Computed values

Compound; Case; Theory; Energy of a vacancy of O in a face [eV]
B-Nb2O5; element: O; r2SCAN; 4.32